Computed values

An ordered monolayer of the carboxylic acid C7H5F9O2 (R-COOH → RCOO* + H*, R = 1H,1H,2H,2H-perfluorohexyl, H* on a surface anion) on bare rutile SnO$_{2}$(110) was studied in BEEF-vdW on rev-vdW-DF2 geometries (remark: not checked against measurements; sensitive to the slab's thickness; a small difference, which magnifies errors), where its ΔE$_{rxn}$ per additional molecule for a coverage change from 1.86 to 2.33 nm⁻² (exothermic if negative) equals -2.5 eV and its ΔE$_{rxn}$ per additional molecule for a coverage change from 2.33 to 3.11 nm⁻² (exothermic if negative) equals -1.5 eV.

Within BEEF-vdW on rev-vdW-DF2 geometries, an ordered monolayer of the phosphonic acid C6H7O3P (R-PO(OH)2 → RPO3H* + H*, R = phenyl, H* on a surface anion) on clean (10-10) facet of GaN (remark: not checked against measurements; a small difference, which magnifies errors; at one density or more, protons moved, so the layer isn't quite the equation's product) is found to have a ΔE$_{rxn}$ per additional molecule for a coverage change from 2.43 to 3.04 nm⁻² (exothermic if negative) of -5.5 eV and a ΔE$_{rxn}$ per additional molecule for a coverage change from 3.04 to 4.06 nm⁻² (exothermic if negative) of -1.4 eV.

Within r2SCAN+rVV10 on rev-vdW-DF2 geometries, an ordered monolayer of the alkyne C20H38 (R-C≡CH → RCC* + ½ H2, R = octadecyl) on bare Rh(111) substrate (remark: not checked against measurements; a small difference, which magnifies errors) is found to have a ΔE$_{rxn}$ per additional molecule for a coverage change from 4.02 to 4.60 nm⁻² (exothermic if negative) of -2.9 eV and a ΔE$_{rxn}$ per additional molecule for a coverage change from 4.60 to 5.36 nm⁻² (exothermic if negative) of -2.6 eV.

An ordered monolayer of the alcohol C4H10O (R-OH → RO* + H*, R = butyl, H* on a surface anion) on bare monoclinic ZrO2(001) was studied in r2SCAN+rVV10 on rev-vdW-DF2 geometries (remark: not checked against measurements; the surface may rebuild to a lower form; a small difference, which magnifies errors), where its ΔE$_{rxn}$ per additional molecule for a coverage change from 2.48 to 3.73 nm⁻² (exothermic if negative) equals -2.3 eV.

Within rev-vdW-DF2, an ordered monolayer of the carboxylic acid C11H5F17O2 (R-COOH → RCOO* + ½ H2, R = 1H,1H,2H,2H-perfluorodecyl) on bare Ag(111) substrate (remark: not checked against measurements; a small difference, which magnifies errors) is found to have a ΔE$_{rxn}$ per additional molecule for a coverage change from 2.32 to 2.78 nm⁻² (exothermic if negative) of -1.2 eV and a ΔE$_{rxn}$ per additional molecule for a coverage change from 2.78 to 3.47 nm⁻² (exothermic if negative) of -1.1 eV.

Within BEEF-vdW on rev-vdW-DF2 geometries, an ordered monolayer of the phosphonic acid C6H7O3P (R-PO(OH)2 → RPO3H* + H*, R = phenyl, H* on a surface anion) on bare rutile GeO2(110) (remark: not checked against measurements; sensitive to the slab's thickness; a small difference, which magnifies errors; at one density or more, a proton has passed between the heads, so the equation gives their average form) is found to have a ΔE$_{rxn}$ per additional molecule for a coverage change from 2.80 to 3.74 nm⁻² (exothermic if negative) of -0.7 eV.

Within optB88-vdW on rev-vdW-DF2 geometries, an ordered monolayer of the carboxylic acid C12H25NO2 (R-COOH → RCOO* + H*, R = 11-aminoundecyl, H* on a surface anion) on bare (0001)-oriented α-Al$_{2}$O$_{3}$ substrate (remark: not checked against measurements; a small difference, which magnifies errors) is found to have a ΔE$_{rxn}$ per additional molecule for a coverage change from 2.56 to 3.41 nm⁻² (exothermic if negative) of -4.5 eV and a ΔE$_{rxn}$ per additional molecule for a coverage change from 3.41 to 5.11 nm⁻² (exothermic if negative) of -3.3 eV.

Within optB88-vdW on rev-vdW-DF2 geometries, an ordered monolayer of the alkyne C8H6 (R-C≡CH → RCC* + ½ H2, R = phenyl) on clean (110) facet of RuAl (remark: not checked against measurements; r2SCAN+rVV10's magnetism here may be an artefact; a small difference, which magnifies errors) is found to have a ΔE$_{rxn}$ per additional molecule for a coverage change from 3.19 to 3.99 nm⁻² (exothermic if negative) of -2.9 eV.

An ordered monolayer of the thiol C2H6S (R-SH → RS* + ½ H2, R = ethyl) on bare Pt(111) substrate was studied in BEEF-vdW on rev-vdW-DF2 geometries (remark: not checked against measurements; a small difference, which magnifies errors), where its ΔE$_{rxn}$ per additional molecule for a coverage change from 3.75 to 4.28 nm⁻² (exothermic if negative) equals -1.0 eV and its ΔE$_{rxn}$ per additional molecule for a coverage change from 4.28 to 5.00 nm⁻² (exothermic if negative) equals -0.8 eV.

An ordered monolayer of the thiol C11H22S (R-SH → RS* + ½ H2, R = undec-10-enyl) on bare Ta(110) was studied in rev-vdW-DF2 (remark: not checked against measurements; a small difference, which magnifies errors), where its ΔE$_{rxn}$ per additional molecule for a coverage change from 3.72 to 4.35 nm⁻² (exothermic if negative) equals -3.4 eV and its ΔE$_{rxn}$ per additional molecule for a coverage change from 4.35 to 5.21 nm⁻² (exothermic if negative) equals -2.6 eV.

An ordered monolayer of the alcohol C12H26O (R-OH → RO* + H*, R = dodecyl, H* on a surface anion) on clean (100) facet of MgO was studied in optB88-vdW on rev-vdW-DF2 geometries (remark: not checked against measurements; a small difference, which magnifies errors; at one density or more, protons moved, so the layer isn't quite the equation's product), where its ΔE$_{rxn}$ per additional molecule for a coverage change from 3.25 to 3.79 nm⁻² (exothermic if negative) equals -2.1 eV and its ΔE$_{rxn}$ per additional molecule for a coverage change from 3.79 to 4.55 nm⁻² (exothermic if negative) equals -2.8 eV.

Within BEEF-vdW on rev-vdW-DF2 geometries, an ordered monolayer of the phosphonic acid C8H19O3P (R-PO(OH)2 → RPO3H* + ½ H2, R = octyl) on clean (100) facet of TiC (remark: not checked against measurements; a small difference, which magnifies errors) is found to have a ΔE$_{rxn}$ per additional molecule for a coverage change from 3.06 to 3.57 nm⁻² (exothermic if negative) of -2.1 eV and a ΔE$_{rxn}$ per additional molecule for a coverage change from 3.57 to 4.29 nm⁻² (exothermic if negative) of -1.1 eV.